Relaxed structures from a DFT study of these cases:
- Fe on Ga's site with added H near the interface of amorphous SiO2 on amorphous InGaZnO4
- Fe on Ga's site near the interface of amorphous SiO2 on amorphous InGaZnO4

They can include metastable forms and reference structures, such as a clean host or a free molecule. Learned potentials proposed many of the starting structures, and made any amorphous part.

A periodic cell (FeGa19HIn20O150Si35Zn20, charge +4, net moment 2 μB), relaxed in HSE06:
246
Lattice="11 0 0 0 11 0 0 0 26.3236" pbc="T T T"
Si 9.343 10.083 0.03
O 4.797 10.29 0.041
O 9.775 0.587 0.159
O 7.66 9.922 0.237
O 6.812 1.893 0.349
O 1.616 7.569 0.521
Zn 8.933 2.166 0.581
O 4.714 3.702 0.571
Ga 6.331 0.161 0.692
O 2.157 2.538 0.739
In 5.389 5.759 0.823
O 2.162 10.446 0.831
O 9.497 6.173 0.915
O 6.572 7.465 1.051
Zn 0.381 6.185 1.188
O 10.058 9.146 1.176
In 8.514 7.773 1.7
Ga 1.104 8.885 1.848
Zn 3.048 3.903 1.992
O 9.178 3.258 2.144
In 1.991 1.045 2.219
O 1.134 4.764 2.316
O 6.098 10.861 2.474
O 4.388 5.426 2.658
Zn 4.691 9.445 2.702
O 2.852 8.531 2.837
Ga 10.794 3.6 2.903
O 0.2 7.455 2.987
O 6.106 2.887 3.246
O 0.84 10.29 3.151
Zn 7.945 2.481 3.346
O 3.569 0.009 3.368
O 0.535 2.011 3.367
O 3.214 2.596 3.497
O 8.242 8.59 3.578
Zn 3.784 7.043 3.721
Ga 5.619 4.563 3.797
Zn 7.486 10.34 3.786
O 7.084 5.655 3.919
In 5.091 1.271 4.016
Zn 0.91 5.904 4.077
O 8.633 0.881 4.183
Ga 2.335 9.881 4.175
O 5.251 8.288 4.257
O 10.452 4.491 4.552
In 10.074 8.168 4.602
In 10.699 0.64 4.689
Zn 6.957 7.461 4.809
O 2.589 6.177 4.993
Ga 2.631 2.217 5.216
In 8.508 4.962 5.285
O 6.276 10.976 5.255
O 1.78 0.599 5.477
O 4.895 4.614 5.502
O 10.571 9.819 5.637
O 7.397 3.232 5.742
O 8.756 6.972 5.74
O 2.774 9.067 5.718
O 4.331 1.897 5.964
O 0.347 7.026 6.007
Zn 5.143 9.4 5.952
In 7.878 1.195 6.26
O 1.935 3.591 6.319
Ga 3.276 4.985 6.314
O 10.048 1.86 6.368
Zn 10.905 3.624 6.386
Ga 2.058 7.547 6.486
Ga 5.78 3.58 6.795
O 6.344 8.04 6.904
O 9.489 4.852 7.278
In 2.116 10.495 7.305
O 3.327 6.477 7.44
Ga 10.118 6.69 7.389
Zn 10.094 9.819 7.494
O 8.255 10.574 7.486
O 4.35 10.216 7.584
Ga 4.591 1.043 7.705
O 6.252 1.922 7.705
O 4.026 3.915 7.915
O 6.566 4.953 7.898
Ga 7.609 8.89 7.941
Zn 5.367 6.724 7.978
O 1.674 8.587 8.109
O 9.306 8.128 8.219
O 2.791 1.301 8.271
Zn 10.339 1.601 8.319
Ga 2.385 3.081 8.403
O 0.349 10.95 8.424
Ga 8.145 4.196 8.539
O 0.546 3.256 8.727
O 0.557 6.166 8.661
O 8.601 2.419 8.893
In 2.404 7.063 9.411
Ga 6.789 1.714 9.548
O 4.518 7.674 9.529
Ga 10.968 4.772 9.637
O 6.918 9.253 9.622
O 5.04 0.811 9.686
Zn 4.777 4.159 9.804
In 4.819 9.7 9.754
O 9.12 5.026 9.934
Zn 0.799 9.63 9.936
O 3.03 3.113 10.263
O 6.494 3.423 10.286
H 9.382 2.503 10.537
O 2.727 10.111 10.473
O 3.621 5.644 10.605
In 3.003 1.126 10.706
O 10.204 10.454 10.835
O 6.56 6.407 10.881
In 8.209 9.979 11.013
O 7.463 0.921 11.085
O 1.37 8.027 11.082
Fe 8.082 5.844 11.225
O 0.661 4.963 11.354
Ga 4.82 6.928 11.377
O 9.646 2.481 11.488
Zn 2.549 4.37 11.653
O 9.011 7.119 11.745
O 4.773 8.778 11.943
Ga 10.572 0.866 11.958
O 1.285 1.51 12.057
In 7.396 2.736 12.183
O 8.017 4.764 12.452
In 0.307 6.909 12.47
O 3.708 0.434 12.565
Zn 10.689 3.84 12.623
In 2.744 9.245 12.613
O 7.57 9.464 12.905
O 5.476 2.558 12.971
O 4.574 6.352 13.132
O 9.847 0.016 13.47
Si 4.787 1.159 13.513
O 2.119 7.186 13.547
O 2.88 4.49 13.56
Ga 5.707 9.146 13.565
O 10.416 5.464 13.692
Zn 8.46 7.889 13.657
O 10.368 8.389 13.658
O 1.285 10.249 13.844
O 5.912 0.07 13.865
Si 3.219 6.083 13.944
Zn 7.854 0.146 14.043
O 10.831 2.543 14.025
O 8.193 2.081 14.053
In 1.759 1.425 14.154
Si 10.746 9.853 14.209
O 6.558 7.711 14.417
O 4.009 9.23 14.512
In 4.733 3.803 14.595
O 3.867 1.844 14.679
Si 9.494 2.497 14.964
O 6.302 4.982 14.98
Si 9.762 5.425 15.171
O 8.495 6.458 15.195
Si 6.825 6.424 15.39
O 9.209 3.97 15.537
O 3.524 5.869 15.555
O 10.248 9.94 15.751
O 1.552 1.687 16.12
Si 4.002 9.581 16.114
O 9.708 1.488 16.189
O 10.896 5.864 16.199
O 5.313 10.476 16.372
O 7.815 10.832 16.392
O 2.698 10.379 16.6
Si 9.434 10.985 16.691
O 4.289 3.775 16.822
O 6.495 6.858 16.908
O 4.23 8.268 16.999
Si 3.471 5.216 17.057
Si 6.431 0.203 17.23
Si 2.264 0.821 17.25
O 6.102 1.804 17.219
O 1.97 4.943 17.532
Si 0.461 5.554 17.663
Si 4.787 2.541 17.847
Si 5.261 7.348 17.83
O 3.584 1.501 17.923
O 4.333 6.039 18.128
O 9.79 10.737 18.222
O 0.519 6.993 18.371
O 1.246 0.614 18.477
O 10.507 4.537 18.466
O 6.508 10.652 18.736
O 5.882 8.101 19.122
Si 10.797 0.62 19.16
O 10.056 2.051 19.24
O 5.184 3.187 19.259
O 2.575 8.094 19.598
Si 10.271 3.56 19.731
Si 1.139 7.378 19.794
Si 5.915 9.59 19.812
O 4.373 9.919 20.185
O 3.033 3.965 20.482
O 10.995 0.005 20.625
Si 4.623 3.848 20.622
O 9.022 4.08 20.647
O 0.167 8.394 20.57
O 0.563 3.539 20.68
O 1.349 6.035 20.652
O 5.179 5.354 20.812
Si 3.328 8.865 20.808
Si 1.699 4.552 21.137
O 6.739 9.705 21.184
Si 0.589 9.724 21.399
O 2.199 9.692 21.621
O 4.07 7.714 21.698
O 4.965 2.95 21.916
Si 4.965 6.409 22.016
Si 8.759 3.922 22.227
O 6.459 6.877 22.371
O 7.49 3.014 22.541
Si 6.789 10.319 22.698
O 6.095 0.777 22.781
O 1.809 4.624 22.752
O 8.899 7.975 22.765
O 10.907 9.699 22.845
Si 6.066 2.367 22.935
O 10.078 3.261 22.912
O 8.552 5.358 23.017
O 8.372 10.537 23.025
Si 7.839 6.841 23.151
O 4.279 5.575 23.254
Si 9.44 9.386 23.386
O 6.114 9.344 23.774
Si 2.867 5.073 23.883
Si 10.652 3.35 24.393
O 5.721 2.79 24.473
O 0.833 2.338 24.729
O 2.271 6.373 24.67
O 2.989 3.755 24.837
O 7.556 6.925 24.76
O 10.885 4.905 24.976
O 9.602 9.275 24.983
O 2.859 9.108 25.062
O 3.05 0.95 25.173
Si 2.303 2.395 25.442
O 9.362 3.325 25.402
In 8.694 5.356 25.572
Si 2.744 7.579 25.645
In 6.13 8.446 25.55
Si 3.198 10.481 25.889
Si 5.979 3.176 26.02
O 4.298 7.217 26.064
O 6.896 4.531 26.183

A periodic cell (FeGa19HIn20O150Si35Zn20, charge -1, net moment 3 μB), relaxed in HSE06:
246
Lattice="11 0 0 0 11 0 0 0 26.3236" pbc="T T T"
Si 9.32 10.058 0.104
O 7.635 9.969 0.204
O 9.788 0.535 0.346
O 6.749 1.896 0.357
O 4.675 3.745 0.517
O 1.569 7.506 0.506
Zn 8.877 2.137 0.555
Zn 0.469 5.806 0.59
Ga 6.286 0.171 0.711
O 2.189 2.519 0.706
O 2.191 10.488 0.793
In 5.408 5.784 0.911
O 9.566 6.042 0.984
O 6.68 7.426 1.099
O 10.01 9.041 1.183
In 8.639 7.573 1.891
Ga 0.922 8.699 1.937
Zn 2.99 3.888 1.987
O 9.073 3.222 2.134
In 1.915 1.012 2.186
O 1.065 4.736 2.189
O 6.03 10.805 2.467
O 4.305 5.4 2.661
Zn 4.599 9.399 2.723
Ga 10.701 3.605 2.847
O 2.701 8.464 2.842
O 10.97 7.463 3.094
O 0.745 10.257 3.101
O 5.999 2.851 3.175
O 0.446 2 3.3
O 3.118 2.538 3.438
Zn 7.865 2.518 3.433
O 3.503 10.944 3.357
O 8.171 8.586 3.625
Zn 3.658 6.996 3.743
Ga 5.561 4.521 3.784
Zn 7.424 10.335 3.816
O 7.025 5.625 3.867
Zn 0.796 5.89 3.932
In 5.026 1.226 4.008
O 8.555 0.876 4.216
O 5.134 8.229 4.247
Ga 2.222 9.865 4.162
O 10.373 4.5 4.489
In 10.621 0.632 4.654
Zn 6.851 7.427 4.785
In 9.948 8.162 4.777
O 2.427 6.127 4.962
Ga 2.523 2.188 5.162
In 8.44 4.972 5.332
O 6.198 10.937 5.256
O 1.704 0.549 5.407
O 4.786 4.588 5.461
O 7.308 3.214 5.602
O 2.629 9.016 5.697
O 10.508 9.85 5.701
O 8.561 6.979 5.784
O 4.211 1.855 5.89
Zn 5.088 9.376 5.938
O 0.212 6.996 6.098
In 7.892 1.245 6.349
O 10.057 1.837 6.343
O 1.831 3.552 6.258
Ga 3.153 4.939 6.282
Zn 10.819 3.634 6.372
Ga 1.933 7.513 6.502
Ga 5.707 3.563 6.738
O 6.218 8.007 6.925
O 9.423 4.821 7.269
In 2.007 10.466 7.274
O 3.214 6.433 7.408
Ga 10.074 6.602 7.534
O 4.253 10.16 7.539
O 8.118 10.519 7.53
Ga 4.507 0.988 7.627
O 6.122 1.896 7.581
Zn 9.996 9.835 7.563
O 6.465 4.938 7.826
O 3.926 3.884 7.869
Ga 7.53 8.8 7.938
Zn 5.242 6.665 7.97
O 1.594 8.564 8.133
O 2.739 1.25 8.207
O 9.248 8.103 8.237
Zn 10.298 1.631 8.39
Ga 2.339 3.01 8.426
O 0.285 10.951 8.435
O 8.441 2.289 8.514
Ga 7.931 4.117 8.718
O 0.491 6.083 8.736
O 0.525 3.21 8.76
Ga 6.823 1.533 9.404
In 2.313 7.01 9.428
O 4.381 7.659 9.512
O 5.074 0.728 9.585
Zn 4.786 4.086 9.727
Ga 10.826 4.666 9.696
O 6.909 9.024 9.692
In 4.793 9.653 9.71
O 9.035 4.891 9.948
Zn 0.88 9.666 9.978
O 6.556 3.319 10.056
O 3.073 3.038 10.242
H 6.678 7.379 10.296
O 2.788 10.125 10.506
O 3.586 5.554 10.577
O 6.481 6.508 10.712
O 7.62 0.736 10.877
In 3.121 1.105 10.865
In 8.454 9.716 10.969
O 10.393 10.473 10.953
O 1.446 8.044 11.101
O 0.585 5.012 11.362
Ga 4.772 6.79 11.365
Fe 8.275 5.934 11.52
O 9.857 2.47 11.568
Zn 2.404 4.298 11.562
O 9.23 7.603 11.669
In 7.786 2.579 11.902
Ga 10.751 0.929 12.055
O 4.773 8.542 12.08
O 1.492 1.571 12.243
O 4.159 0.311 12.441
In 0.24 7.013 12.435
O 7.651 4.514 12.622
Zn 10.599 3.89 12.663
In 2.809 9.165 12.659
O 5.772 2.466 12.871
O 7.59 9.571 12.866
O 4.586 5.757 13.093
O 2.251 6.963 13.403
Si 4.969 1.176 13.542
O 2.468 4.266 13.512
Zn 8.595 8.016 13.546
O 10.014 0.028 13.564
Ga 5.801 9.212 13.582
O 10.213 5.564 13.661
In 5.996 4.31 13.79
Zn 7.992 0.197 13.934
Si 3.132 5.716 13.92
O 10.477 8.373 13.925
O 1.445 10.125 13.851
O 6.048 0.09 14.095
O 8.309 2.089 14.098
O 10.918 2.746 14.221
In 1.992 2.19 14.273
O 6.735 7.699 14.336
Si 10.933 9.874 14.303
O 3.985 1.831 14.604
O 4.139 9.207 14.577
Si 9.534 2.568 15.054
Si 9.79 5.477 15.223
O 6.366 5.254 15.492
O 3.465 5.716 15.505
O 8.671 6.622 15.524
O 9.145 4.048 15.599
Si 7.027 6.695 15.593
O 10.482 10.07 15.866
O 0.103 5.704 16.124
Si 4.045 9.627 16.145
O 9.741 1.578 16.312
O 1.725 1.942 16.267
O 5.413 10.38 16.534
O 7.946 10.772 16.526
O 2.774 10.512 16.56
Si 9.551 0.039 16.752
O 4.401 3.697 16.914
Si 3.638 5.113 16.996
O 6.593 7.395 16.975
O 4.088 8.317 17.09
Si 6.553 0.157 17.307
Si 2.402 0.933 17.278
O 6.255 1.754 17.297
O 2.147 4.952 17.624
Si 0.635 5.525 17.624
Si 5.235 7.477 17.849
Si 4.935 2.522 17.879
O 3.751 1.452 18.041
O 4.534 6.028 17.995
O 0.624 7.01 18.278
O 9.904 10.772 18.294
O 1.372 0.656 18.504
O 10.645 4.567 18.48
O 6.59 10.645 18.845
Si 10.93 0.654 19.187
O 5.761 8.137 19.244
O 10.178 2.079 19.286
O 5.363 3.159 19.312
O 2.648 8.148 19.592
Si 10.402 3.594 19.744
Si 1.218 7.403 19.711
Si 5.927 9.625 19.902
O 4.402 9.992 20.332
O 3.164 3.982 20.462
O 1.442 6.049 20.546
O 0.227 8.399 20.507
Si 4.754 3.852 20.624
O 0.117 0.024 20.656
O 0.699 3.554 20.685
O 9.155 4.106 20.662
O 5.284 5.37 20.843
Si 3.376 8.864 20.852
Si 1.829 4.594 21.094
O 6.772 9.703 21.264
Si 0.631 9.698 21.4
O 4.086 7.681 21.721
O 2.226 9.633 21.685
O 5.074 2.97 21.935
Si 5.032 6.412 22.052
Si 8.872 3.952 22.248
O 6.494 6.948 22.412
O 7.621 2.981 22.503
O 1.937 4.752 22.686
O 6.16 0.799 22.846
O 8.924 7.994 22.816
O 10.932 9.658 22.834
Si 6.841 10.332 22.768
Si 6.183 2.398 22.954
O 10.211 3.44 22.982
O 8.545 5.386 22.963
O 8.432 10.566 23.043
Si 7.871 6.849 23.203
O 4.383 5.569 23.298
Si 9.474 9.4 23.427
O 6.196 9.35 23.846
Si 2.938 5.087 23.89
O 5.819 2.877 24.461
Si 10.603 3.463 24.558
O 2.393 6.378 24.71
O 0.769 2.378 24.805
O 2.989 3.721 24.769
O 7.609 6.887 24.805
O 9.644 9.332 25.015
O 3.016 0.951 25.077
O 2.853 9.108 25.061
O 10.923 4.95 25.156
O 9.17 3.185 25.297
Si 2.276 2.389 25.416
In 8.727 5.264 25.648
In 6.224 8.443 25.64
Si 2.774 7.604 25.706
Si 3.195 10.509 25.859
Si 5.976 3.21 26.041
O 4.322 7.294 26.183
O 6.893 4.549 26.268
O 4.8 10.331 26.288

A periodic cell (Ga20In20O150Si35Zn20), relaxed in r2SCAN:
245
Lattice="11 0 0 0 11 0 0 0 26.3236" pbc="T T T"
O 4.802 10.295 0.024
Si 9.323 10.075 0.131
O 7.635 9.966 0.23
O 6.752 1.888 0.349
O 9.784 0.551 0.42
O 4.687 3.733 0.546
O 1.576 7.491 0.515
Zn 8.86 2.148 0.606
Zn 0.473 5.8 0.609
Ga 6.295 0.171 0.747
O 2.209 2.517 0.753
O 2.162 10.457 0.817
In 5.429 5.775 0.903
O 9.562 6.031 0.993
O 6.662 7.445 1.14
O 10.025 9.04 1.191
In 8.641 7.573 1.902
Ga 0.938 8.716 1.924
Zn 3.007 3.897 2.007
In 1.921 1.009 2.216
O 9.053 3.236 2.18
O 1.076 4.736 2.2
O 6.049 10.804 2.506
O 4.319 5.402 2.661
Zn 4.625 9.393 2.744
O 2.732 8.467 2.842
Ga 10.701 3.611 2.858
O 10.979 7.471 3.09
O 0.757 10.258 3.132
O 6.009 2.843 3.164
O 0.457 2.015 3.329
O 3.518 10.944 3.367
Zn 7.87 2.501 3.483
O 3.146 2.556 3.472
Zn 3.68 6.992 3.744
O 8.171 8.578 3.652
Ga 5.573 4.516 3.782
O 7.036 5.63 3.869
Zn 0.805 5.903 3.93
Zn 7.416 10.312 3.878
In 5.042 1.223 4.037
O 8.565 0.848 4.244
Ga 2.245 9.852 4.177
O 5.153 8.218 4.278
O 10.385 4.515 4.495
In 10.647 0.628 4.68
In 9.955 8.169 4.787
O 2.439 6.128 4.927
Zn 6.849 7.413 4.851
Ga 2.562 2.225 5.199
In 8.43 4.955 5.346
O 6.177 10.906 5.298
O 1.752 0.58 5.433
O 4.799 4.607 5.455
O 7.302 3.18 5.577
O 2.668 9.009 5.713
O 10.608 9.831 5.729
O 8.563 6.972 5.81
O 4.261 1.907 5.941
Zn 5.057 9.312 5.997
O 0.192 6.969 6.083
O 10.093 1.868 6.342
O 1.884 3.58 6.314
Ga 3.19 5.015 6.295
In 7.918 1.259 6.378
Zn 10.875 3.654 6.353
Ga 1.885 7.532 6.51
Ga 5.669 3.551 6.752
O 6.244 7.974 6.987
O 9.461 4.778 7.24
In 2.043 10.49 7.289
O 3.056 6.435 7.435
Ga 10.057 6.59 7.542
O 8.218 10.512 7.456
O 6.163 1.896 7.629
Zn 10.078 9.816 7.595
O 4.251 10.179 7.564
Ga 4.544 0.998 7.671
O 6.6 4.927 7.72
O 4.018 3.947 7.909
Ga 7.566 8.849 7.915
O 1.526 8.605 8.13
O 2.767 1.312 8.26
O 9.263 8.111 8.253
O 0.324 0.011 8.439
Zn 10.341 1.664 8.386
Ga 2.385 3.106 8.417
Zn 5.714 6.631 8.39
O 8.476 2.248 8.531
Ga 7.981 4.061 8.642
O 0.549 3.246 8.757
O 0.455 6.118 8.758
In 2.334 7.012 9.405
Ga 6.826 1.541 9.484
O 4.411 7.651 9.491
O 5.06 0.747 9.63
O 6.9 9.159 9.624
Ga 10.831 4.681 9.702
Zn 4.81 4.176 9.846
O 9.007 5.071 9.79
In 4.809 9.643 9.761
Zn 0.821 9.629 9.921
O 6.588 3.349 10.049
O 3.077 3.119 10.261
O 2.748 10.098 10.447
O 6.356 6.163 10.511
O 3.514 5.612 10.629
In 3.021 1.118 10.678
O 10.285 10.414 10.851
O 7.535 0.764 11.015
In 8.347 9.713 10.992
O 1.375 8.059 11.058
Ga 8.046 5.902 11.199
Ga 4.83 6.816 11.339
O 9.738 2.522 11.357
O 0.532 4.996 11.38
Zn 2.358 4.325 11.62
O 9.017 7.408 11.678
Ga 10.576 0.981 11.832
O 1.358 1.525 12.021
In 7.663 2.718 11.984
O 4.786 8.651 11.97
O 3.882 0.389 12.448
In 0.167 6.999 12.358
O 8.215 4.638 12.49
Zn 10.252 3.987 12.595
In 2.744 9.24 12.591
O 5.637 2.556 12.759
O 7.584 9.516 12.927
O 4.584 6.053 13.118
O 9.936 0.113 13.421
Si 4.887 1.213 13.393
O 2.152 7.183 13.432
O 2.727 4.423 13.537
Ga 5.744 9.199 13.543
Zn 8.524 7.906 13.582
O 10.437 8.477 13.721
Zn 7.921 0.234 13.825
O 10.472 5.6 13.751
O 5.954 0.127 13.924
Si 3.131 6.003 13.886
O 1.383 10.339 13.85
In 1.768 1.672 14.095
O 8.219 2.112 14.076
O 10.847 2.706 14.056
In 4.912 3.96 14.22
Si 10.829 9.964 14.181
O 6.537 7.67 14.3
O 3.943 2.007 14.479
O 4.05 9.255 14.511
Si 9.507 2.578 14.972
O 6.329 5.027 15.154
Si 9.774 5.504 15.188
O 8.524 6.569 15.247
Si 6.855 6.506 15.388
O 3.456 5.892 15.505
O 9.188 4.055 15.557
O 10.356 10.085 15.741
O 1.664 1.836 16.101
Si 4.014 9.629 16.098
O 9.728 1.599 16.243
O 10.9 5.894 16.258
O 5.362 10.452 16.418
O 7.878 10.835 16.465
O 2.733 10.477 16.574
Si 9.487 0.069 16.68
O 4.331 3.786 16.762
O 6.5 7.067 16.872
Si 3.51 5.198 16.978
O 4.135 8.32 17.027
Si 6.485 0.219 17.236
Si 2.332 0.928 17.216
O 6.171 1.821 17.196
O 2.021 4.936 17.542
Si 0.522 5.561 17.68
Si 4.862 2.602 17.781
Si 5.226 7.416 17.8
O 3.666 1.546 17.932
O 4.375 6.048 18.053
O 9.868 10.779 18.215
O 0.601 7.013 18.382
O 1.305 0.736 18.453
O 10.578 4.562 18.532
O 6.517 10.703 18.775
Si 10.865 0.659 19.148
O 5.826 8.146 19.132
O 5.293 3.262 19.198
O 10.084 2.069 19.307
O 2.645 8.114 19.642
Si 10.35 3.575 19.788
Si 1.216 7.375 19.808
Si 5.923 9.629 19.831
O 4.395 9.974 20.265
O 3.134 3.94 20.455
Si 4.732 3.886 20.575
O 1.437 6.009 20.624
O 0.231 8.366 20.612
O 0.088 10.994 20.597
O 0.671 3.502 20.699
O 9.135 4.118 20.735
O 5.223 5.416 20.806
Si 3.379 8.881 20.87
Si 1.807 4.532 21.128
O 6.76 9.701 21.207
Si 0.63 9.721 21.418
O 2.234 9.687 21.684
O 4.116 7.73 21.764
O 5.13 2.993 21.859
Si 5.03 6.424 22.059
Si 8.88 3.95 22.325
O 6.52 6.907 22.404
O 7.637 2.972 22.586
O 1.941 4.654 22.723
Si 6.816 10.324 22.726
O 6.126 0.792 22.796
O 8.939 8.002 22.843
Si 6.169 2.391 22.939
O 10.927 9.734 22.853
O 10.233 3.431 23.029
O 8.405 10.571 23.016
O 8.566 5.383 23.078
Si 7.876 6.866 23.239
O 4.383 5.556 23.294
Si 9.468 9.433 23.432
O 6.177 9.339 23.815
Si 2.944 5.064 23.906
O 5.757 2.844 24.449
Si 10.63 3.441 24.607
O 2.387 6.373 24.695
O 0.795 2.352 24.848
O 3.013 3.721 24.823
O 7.593 6.932 24.84
O 9.64 9.383 25.024
O 3.049 0.943 25.134
O 2.861 9.098 25.075
O 10.958 4.935 25.193
O 9.192 3.167 25.343
Si 2.302 2.382 25.459
In 8.739 5.265 25.628
In 6.208 8.464 25.647
Si 2.776 7.585 25.705
Si 3.195 10.486 25.896
Si 5.964 3.196 26.024
O 6.888 4.542 26.216
O 4.328 7.274 26.175
